Calculated properties

amorphous Si3N4 surface with 4.3 NH2 nm⁻² and 4.3 NH nm⁻², MoO2Cl2 adsorbed on a full inhibitor layer of CF3COOH (bound by CF3COOH + NH2* → C2O2F3* + NH3; 3.4 per nm²), less one molecule per cell,, lateral cell area: 1.16 nm² by transition-state theory on HSE06-D3(BJ)//r2SCAN+rVV10 (remark: not checked against measurements; one patch of a glass that a learned potential made; the slab has a lower form; with estimated vibrations) → Arrhenius E_des for intact molecular desorption at 400 °C 1.02 eV, log10 of the rate constant for non-dissociative desorption in s⁻¹ at 250 °C 8.1, log10 of the rate constant for non-dissociative desorption in s⁻¹ at 400 °C 10.3, log10 of the rate constant for non-dissociative desorption in s⁻¹ at 550 °C 11.7
substitutional F on the O site in amorphous In-Zn-O (In:Zn = 1:2), O site, first coordination shell in the undefected structure: 3 Zn at 1.86, 1.90, 1.90 Å by DFT (r2SCAN) (remark: a learned potential made the glass; not checked against measurements; one site in one model; in a larger cell the conduction band may take its electrons) → charge-state transition level (+/-) under the CBM -1.39 eV
incoming O atom adsorbed on Ir(111) with 5.0 O per nm² already on the surface, simulation cell of 1.61 nm² in the surface plane by rev-vdW-DF2 (remark: this method missed its lab check on clean surfaces) → ΔE_f [H2O(g)/H2(g) reference] 0.77 eV
zinc-blende gallium(III) arsenide, vanadium at the gallium position by hybrid DFT (HSE06) → distance between V and its nearest neighbor As in the 0 charge state 2.45 Å, V dopant offset from the lattice site at q = 0 0.09 Å, distance between V and its nearest neighbor As in the -1 charge state 2.48 Å, V dopant offset from the lattice site at q = -1 0.10 Å
zirconium orthosilicate (No. 141), phosphorus at the silicon position (PSi), charge-state-specific ground-state geometry by DFT (r2SCAN) (remark: not checked against measurements) → charge-state transition level (+/-) referenced to the VBM 4.79 eV, ∂(ε(+1/-1) − E_VBM)/∂P 21 meV/GPa, shift per unit pressure of the (+1/-1) trap depth measured from the conduction band edge, E_C − E_T 6 meV/GPa
elementary step COH* + * → OH* + C* on Mo(321) by optB88-vdW//rev-vdW-DF2 (remark: not checked against measurements) → ΔE_rxn (species adsorbed separately) -1.81 eV
bare Si(100), with buckled dimers (p(2×2)), etch step SOCl2(g) → Cl (on 1 Si) + SOCl (on 1 Si) (SOCl2 breaking its S-Cl bond), 1.18 nm² cell by rev-vdW-DF2//r2SCAN+rVV10 (remark: not checked against measurements) → reactant adsorption energy (negative if bound) -1.27 eV, E_rxn (product minus isolated reactants) -2.77 eV, relative energy of the product at the best site found (separated reactants as zero) -2.86 eV
Zn-Nb co-doped wurtzite GaN with 8.33% Zn and 4.17% Nb on the cation sites, σ = 0, monodomain, single SQS configuration, Ga42Zn4Nb2N48 by DFT (LDA) (remark: not checked against measurements) → C11 342 GPa, C12 138 GPa, C13 107 GPa, C33 372 GPa, C44 88 GPa
dual cation-doped m-ZrO2 (P21/c) with Al on 12.5% and Ti on 6.25% of cation sites and charge-compensating vacancies on 3.12% of O sites, cell and ions relaxed to zero stress, single Zr26Al4Ti2O62 SQS cell by DFT (LDA) → average clamped static dielectric constant 19.2, smallest principal static relative permittivity, strain-clamped 16.3, middle eigenvalue of the static dielectric tensor at fixed strain 19.6, highest principal component of the static clamped-strain permittivity 21.8
a-In-Ga-O (cation ratio In:Ga = 2:1), O atom (bonded to 2 In and 2 Ga; 2.75 Å from the defect) at interstitial H (charge +1; as a hydroxyl; nearest metals Ga at 2.4 Å, In at 2.4 Å, Ga at 2.6 Å, Ga at 2.6 Å and In at 2.8 Å) by DFT (r2SCAN) (remark: such values missed their lab check; a learned potential made the glass; includes a lasting rearrangement of the glass) → C_Q (e²qQ/h) of ¹⁷O -2.06 MHz, quadrupole asymmetry parameter η 0.38
zinc-blende ZnSe, tin at the zinc position (SnZn), 1×10²⁰ cm⁻³ of defects in the +2 charge state, neglecting phonon-carrier scattering by HSE06 (partly with r2SCAN force constants) + T-matrix and Boltzmann transport (remark: the same calculation in r2SCAN missed its lab check on dopants that give free carriers; the defect's scattering is probably a little low; the change in the bonds probably reaches beyond the atoms calculated) → mean phonon-defect scattering rate τ⁻¹ at a frequency of 0.5 THz 0.039 ns⁻¹, mean phonon-defect scattering rate τ⁻¹ at a frequency of 1 THz 0.81 ns⁻¹, mean phonon-defect scattering rate τ⁻¹ at a frequency of 1.5 THz 8.4 ns⁻¹, mean phonon-defect scattering rate τ⁻¹ at a frequency of 2 THz 62 ns⁻¹, mean phonon-defect scattering rate τ⁻¹ at a frequency of 3 THz 32 ns⁻¹
180° DW on (100) in o-ZrO2 (Pca21), with the tetragonal pattern reversed and the polar layers in register, strained across the polar axis by 0% along a and +1.5% along b by r2SCAN+rVV10 (remark: not checked against measurements) → calculated band gap (of a single domain, on the supercell's k-mesh) 4.39 eV, calculated band gap (with the walls, on the supercell's k-mesh) 4.12 eV, valence band maximum relative to that of a single domain 0.18 eV, conduction band minimum relative to that of a single domain -0.09 eV
H2F3⁻-induced Si–Si cleavage of Si(SiH3)2(OH)-SiH3 in water (cluster model for Si), associative pathway, 3 additional explicit waters, etchant concentration 1 mol/L by LC-ωPBE-D3(BJ)/SMD//B3LYP-D4 (remark: this method missed its lab check) → Gibbs free energy barrier at 25 °C (largest rise from the reactants or any preceding minimum) 99.0 kJ/mol, log10 of the Eyring rate constant per bond (s⁻¹) at 25 °C and 1 M etchant -4.6
gaseous InFCl, name: chlorofluoroindium by ωB97M-V//ωB97X-D3(BJ) → In 5s character of the orbital vacated on vertical ionization 49 %, Cl 3p character of the orbital vacated on vertical ionization 21 %, In 5p character of the orbital vacated on vertical ionization 14 %, F 2p character of the orbital vacated on vertical ionization 10 %, fraction of the vertically ionized orbital outside the occupied free-atom shells 6 %, √⟨r²⟩ of the orbital emptied upon vertical ionization 1.9 Å
rhombohedral lanthanum aluminum oxide, pair made of an oxygen vacancy and an oxygen vacancy (VO–VO), charge-state-specific ground-state geometry by hybrid DFT (HSE06) (remark: rough, as the host's stress is far from linear; the supercell may bias an open shell's anisotropy; not checked against measurements) → lowest eigenvalue of the elastic dipole tensor in charge state +1, with the Fermi level at the VBM (positive for lattice expansion) -3.4 eV, intermediate principal double-force moment of the defect (elastic dipole, positive = expansive), charge +1, Fermi level at the top of the valence band -1.2 eV, most positive principal value of the elastic dipole tensor for charge state +1, Fermi level pinned at the VBM (positive for an expansive defect) 0.3 eV
gas-phase dissociative ionization e⁻ + SiCpH3 → SiH3⁺ + Cp + 2 e⁻ by B2GP-PLYP-D3(BJ)//ωB97X-D3(BJ) (remark: not checked against measurements) → 0 K thermochemical threshold energy 11.01 eV
zinc-blende BP (F-43m), Cl on P's site, with the pure elements as reservoirs by r2SCAN with HSE06 band edges (remark: not checked against measurements) → defect formation energy at mid-gap 4.50 eV, lowest-formation-energy charge state at midgap 1 e
gas-phase dissociation BMe(OH) → BMe + OH by B2GP-PLYP-D3(BJ)//ωB97X-D3(BJ) (remark: not checked against measurements) → bond dissociation energy at 0 K 5.24 eV
gas-phase dissociation EtCp → C5H4 (SMILES [C]1C=CC=C1) + C2H5, parent molecule: ethylcyclopentadienyl radical by PBE0-D3(BJ)//ωB97X-D3(BJ) (remark: not checked against measurements) → bond dissociation energy at 0 K 4.34 eV
gaseous SiH2(NEt2)2, name: bis(diethylamino)silane (BDEAS) by binary-encounter-Bethe (BEB) theory on Hartree-Fock orbitals with an ωB97M-V threshold (remark: not checked against measurements) → maximum total ionisation cross section by electron impact 29.1 Å², electron energy at the peak of the ionisation cross section 75 eV
P42/nmc tetragonal HfO2, La on 6.25% of cation sites, compensating O vacancies on 1.56% of O sites, in-plane cell vectors of the polar phase's (111) plane scaled by +1% biaxial strain, own orientation of lowest energy, one special quasi-random Hf30La2O63 cell by r2SCAN+rVV10 (remark: not checked against measurements; the tetragonal cell is distorted, and is tetragonal only on average) → min(a_pc, b_pc, c_pc) 5.119 Å, intermediate-length cell edge in the pseudocubic setting 5.135 Å, long-axis lattice parameter of the pseudocubic cell 5.176 Å
aluminium nitride (No. 186), (10-10) cleavage through a layer of substitutional Be on Al sites, wurtzite, 1.62 Be atoms/nm² (1 per 4 primitive surface cells), charge-neutral supercell, cleaved across an interlayer spacing of 1.79 Å, both faces terminated by Al and N by DFT (r2SCAN) → maximum atomic moment m_max in the large-separation limit of rigid cleavage 0.56 μ_B
α-PbO2-type TiO2, at zero stress by DFT (LDA) (remark: the same calculation in r2SCAN+rVV10 missed its lab check; these methods wrongly put other TiO2 phases below rutile; the α-PbO2-type cell's phonons weren't tested) → E_rel (rutile reference) -28.5 meV per formula unit
Y-substituted polar orthorhombic Hf0.5Zr0.5O2 with Y on 6.25% of cation sites and 1.56% of the O sites vacant to compensate it, in-plane cell vectors of the polar phase's (001) plane scaled by +1% biaxial strain, own orientation of lowest energy, one special quasi-random Hf15Zr15Y2O63 cell by r2SCAN+rVV10 → effective coordination number of oxygen 3.4, d_mean(O), bond length 2.143 Å
an extra Li atom in amorphous SrTiO3, Fermi level at mid-gap by r2SCAN+rVV10 on r2SCAN geometries (remark: not checked against measurements; a learned potential made the glass) → most stable charge state 1 e
fluorinated monoclinic HfO2(001) surface with 7.6 bridging F atoms per nm², Cl atom (bonded to Mo) of intact adsorbed MoO2Cl2, coverage 0.95 × 10¹⁴ cm⁻² by r2SCAN ΔSCF on r2SCAN+rVV10 geometries (remark: not checked against measurements; one of several forms of this termination; the surface is metastable, as it has a lower form; partly dissociated, with a bond stretched by over 18%) → Cl 2p3/2 CLS vs. Mo-bonded Cl in gas-phase MoO2Cl2 -1.59 eV, initial-state component of the Cl 2p3/2 binding energy shift with respect to Cl bound to Mo in gaseous MoO2Cl2 -0.31 eV, screening contribution to the Cl 2p3/2 binding energy shift with respect to Cl bound to Mo in gaseous MoO2Cl2 -1.28 eV
a-Al2O3 (7.2 OH/nm²), MoO2Cl2 adsorbed on a full inhibitor layer of dichlorodimethylsilane (bound by SiMe2Cl2 + H* → SiC2H6Cl* + HCl; 3.6 per nm²), less one molecule per cell,, lateral cell area: 1.11 nm² by ωB97M-V//r2SCAN+rVV10 (remark: not checked against measurements; one patch of a glass that a learned potential made; the slab has a lower form) → energy change on adsorption of the intact molecule (negative if bound) -0.69 eV
an adlayer of CO on N-terminated ε-TaN(10-11), 1.12 nm² cell by rev-vdW-DF2 → WF at 7.1 per nm² 5.49 eV, average Bader charge per adsorbate at a coverage of 7.1 nm⁻² -0.37 e, WF at 8.9 per nm² 5.73 eV, average Bader charge per adsorbate at a coverage of 8.9 nm⁻² -0.34 e, WF at 10.7 per nm² 5.87 eV, average Bader charge per adsorbate at a coverage of 10.7 nm⁻² -0.32 e
ruthenium metal (No. 194), free-standing [10-10] nanowire (d = 0.86 nm), 20 atoms/cell by DFT (r2SCAN) (remark: magnetic here, unlike the bulk, perhaps spuriously) → mean bond-length relaxation (d_relaxed − d_ideal)/d_ideal from the ideal cut -2.2 %, greatest width of the nanowire between atomic centres 7.2 Å
reaction Si(OH)3-SiH3 + H2O (Si-Si cleavage, aqueous, Si cluster model), associative pathway in pure water, 2 extra explicit H2O by LC-ωPBE-D3(BJ)/SMD//B3LYP-D4 (remark: this method missed its lab check) → reactant-complex free energy at 25 °C, referenced to the free reactants 18.1 kJ/mol, free-energy difference at 25 °C (first intermediate, an adduct, minus separated reactants) 96.7 kJ/mol, second-intermediate free energy referenced to the free reactants (adduct, 25 °C) 73.1 kJ/mol, Gibbs energy of the third transition state relative to the separated reactants (Si-Si breaks, 25 °C) 111.1 kJ/mol, G(product complex) − G(separated reactants) at 25 °C -89.0 kJ/mol
elementary step cyclo[CH2CH2CH2CHCH]* → cyclo[CH2CH2CHCHCH]* + H* on the Al/Ni-terminated NiAl(110) surface by optB88-vdW//rev-vdW-DF2 (remark: not checked against measurements) → ΔE_rxn (species adsorbed separately) 0.57 eV
amorphous InGaZnO4, reaction Ga-O + H2 → Ga-H + H-O of one molecule with one Ga-O bond, at one 1.89 Å bond picked for a low transition state, with the attacked Ga bonded to 5 O, and the leaving O to 2 Ga and 1 Zn at angles of 96° and 149° to the bond by rev-vdW-DF2 on r2SCAN+rVV10 geometries (remark: barely checked against measurements; a learned potential made the glass; other bonds change too; probably about 0.2 eV too low, to judge by coupled cluster on molecules; the search is unsure in glasses with a metal; reducing the cations instead may be far more favourable; includes the molecule's move from another atom, where it may react more easily; the attacked bond doesn't fully break) → activation energy relative to the molecule's lowest-energy state next to the bond 0.10 eV